Computed values

Within r2SCAN, a Ga atom (bonded to 4 O; 3.58 Å from the defect) at an O vacancy (charge 0; the missing O was bonded to 1 In and 3 Zn; nearest metals In at 1.6 Å, Zn at 1.8 Å, Zn at 2.3 Å, Zn at 2.4 Å and Ga at 3.6 Å) in amorphous In-Ga-Zn oxide (In:Ga:Zn = 1:1:2) (remark: not checked against measurements; a learned potential made the glass; with the core hole its sign may differ) is found to have an initial-state Ga 1s binding-energy shift (relative to its element's mean in the defect-free film) of -0.04 eV and an initial-state Ga 1s binding-energy shift (relative to the same atom without the defect) of 0.17 eV.
An N atom (bonded to N, and to Hf of the surface) of intact adsorbed N2O on amorphous HfO2 with 6.7 OH per nm² (coverage 0.84 per nm²) was studied in r²SCAN+rVV10 (remark: one small patch, and a learned potential made the glass), where its bond length N-N equals 1.13 Å, its bond length N-Hf (to the surface) equals 2.83 Å and its height above the adsorbate-free surface's top heavy atom equals -1.3 Å.
Within r2SCAN, ferroelectric orthorhombic (Pca2_1) Hf0.75Zr0.25O2 with 3.12% uncompensated oxygen vacancies (per O site) (stress-free, one quasi-random Hf24Zr8O62 cell) (remark: not checked against measurements) is found to have a mean static permittivity (at fixed strain) of 22.8, a mean optical permittivity of 5.18, a static permittivity along the long axis a (at fixed strain) of 20.0, a static permittivity along b (at fixed strain) of 24.6 and a static permittivity along the polar axis c (at fixed strain) of 23.7.
Within r²SCAN+rVV10//rev-vdW-DF2, the reaction (CH3)3CNH2* → (CH3)3CNH* + H* on W(110) (remark: not checked against measurements) is found to have a reaction energy (each species adsorbed separately) of -1.02 eV.
the dissociation of Ta(NH2)Br5* into Ta(NH)Br5* and H* on N-terminated ε-TaN(10-11) was studied in rev-vdW-DF2 (remark: this method puts whole depositions too far uphill), where its reaction energy (each species adsorbed separately) equals -1.68 eV.
a substrate-free ZrO2 film with a thickness of 6 cation layers, cut parallel to the (001) plane of the polar Pca21 crystal (polar axis c, with 2 H2O taken up on each face and 1 × (H⁺ taken off on the positive face and H⁺ added on the negative face) per 27 Å² cell) was studied in one-shot HSE06 on r²SCAN+rVV10 orbitals and geometries (remark: not checked against measurements; rough, as the bare film leaves this phase), where its energy change from the bare film (per cell, taking up H2O, negative if favorable) equals -5.185 eV.
Within HSE06 on r²SCAN+rVV10 geometries, a substrate-free Hf0.5Zr0.5O2 film with a thickness of 4 cation layers, cut parallel to the (001) plane of the polar Pca21 crystal (polar axis c, Hf and Zr in alternate planes, with 2 H2O taken up on each face per 26 Å² cell, faces named by its polarization as cut) (remark: not checked against measurements) is found to have an energy of the crystal that it was cut from relative to the bulk monoclinic (P21/c) phase of 67.1 meV per cation.
the oxidative addition Ru(CH2CHCHCH2)(CO)2(g) + SiH4(g) → RuH(CH2CHCHCH2)(SiH3)(CO)2(g) was studied in ωB97X-D3(BJ) (remark: the bond is only partly broken in the product), where its Si-H distance (broken bond, in the product) equals 1.92 Å, its Si-H Mayer bond order (broken bond, in the product) equals 0.30, its Ru-Si distance (new bond in the product) equals 2.41 Å, its Ru-Si Mayer bond order (new bond in the product) equals 0.73, its Ru-H distance (new bond in the product) equals 1.64 Å and its Ru-H Mayer bond order (new bond in the product) equals 0.59.
Within a collision-limit estimate on ωB97M(2)//PBE0-D3(BJ), the gas-phase reaction PCl2(hmds) → PCl2 + hmds (hmds: bis(trimethylsilyl)amido) (remark: not checked against measurements) is found to have a log10 of an upper bound on the high-pressure rate constant in s⁻¹ (200 °C) of -19.3, a log10 of an upper bound on the high-pressure rate constant in s⁻¹ (300 °C) of -12.3 and a log10 of an upper bound on the high-pressure rate constant in s⁻¹ (400 °C) of -7.4.
B on Si's site next to S on Si's site in diamond cubic Si in Fd-3m (charge 0, C3v symmetry, atom: the defect's B, with 3 Si as neighbours) was studied in r2SCAN, where its single-atom (Einstein) wavenumber (stiffest axis, with all other atoms held) equals 644 cm-1, its single-atom (Einstein) wavenumber (middle axis, with all other atoms held) equals 634 cm-1 and its single-atom (Einstein) wavenumber (softest axis, with all other atoms held) equals 314 cm-1.
A Ge-site vacancy (V_Ge) in zinc-blende Si0.5Ge0.5 (an ordered alloy, net spin 1 μB at charge -1 and 2 μB at charge -2) was studied in HISS (remark: the same atoms are lower as another defect; the spin is unsure; a lower electronic state was found; such values missed their lab check), where its emission width at 0 K (hole capture at charge -2) equals 0.11 eV.
the reaction Ir(MeCp)* + O* → Ir(cyclo[C(CH2)CHCHCHCH])* + OH* on Ir(111) was studied in harmonic transition-state theory on r²SCAN+rVV10//rev-vdW-DF2 (remark: the same calculation in rev-vdW-DF2 missed its lab check on barriers; the barrier may be too low, as DFT didn't follow the whole path), where its log10 of the forward rate constant in s⁻¹ (200 °C, per site at unit coverages) equals -1.1, its log10 of the forward rate constant in s⁻¹ (300 °C, per site at unit coverages) equals 1.3, its log10 of the forward rate constant in s⁻¹ (400 °C, per site at unit coverages) equals 2.9 and its log10 of the backward rate constant in s⁻¹ (300 °C, per site at unit coverages) equals 4.7.
Within transition-state theory on r²SCAN+rVV10, the etch step (*O)2SiF2 + CF2(g) → (*O)SiF2-CF2-*O (CF2 inserting into the Si-O back bond) on SiO2(0001) (α-quartz, 9.7 geminal SiOH/nm²) (1.44 nm² cell) (remark: this method missed its lab check on barriers; a higher saddle may lie on the way) is found to have a log10 of the rate of crossing the barrier in s⁻¹ (from the gas at 1 Torr, per free site, 25 °C) of -11.0, a log10 of the rate of crossing the barrier in s⁻¹ (from the gas at 1 Torr, per free site, 250 °C) of -6.2, a log10 of the rate of crossing the barrier in s⁻¹ (from the gas at 1 Torr, per free site, 600 °C) of -3.5, a log10 of the rate constant of crossing the barrier in s⁻¹ (from the adsorbed state, 25 °C) of -7.8, a log10 of the rate constant of crossing the barrier in s⁻¹ (from the adsorbed state, 250 °C) of 0.1 and a log10 of the rate constant of crossing the barrier in s⁻¹ (from the adsorbed state, 600 °C) of 4.3.
Within HSE06 + Boltzmann transport with a constant mean free path, Mg2Ir5GaB2 in P4/mbm (r2SCAN structure) (remark: the same calculation in r2SCAN missed its lab check) is found to have an apparent carrier density from the size of the mean Hall coefficient at 295 K of 2.50 ×10²² cm⁻³ and a Hall mobility at 295 K per nm of mean free path of 1.37 cm²/(V s).
Within PBEsol, rock-salt Al0.83Sc0.17N doped with 2.08 at.% La (cation basis) (stress-free, one quasi-random Al39Sc8LaN48 cell) (remark: not checked against measurements) is found to have a lattice constant a of 4.171 Å.
the gas-phase dissociative electron attachment e⁻ + MoO2H2 → MoO2H + H⁻ was studied in r²SCAN-D4//ωB97X-D3(BJ) (remark: not checked against measurements), where its thermochemical threshold energy at 0 K equals 2.31 eV.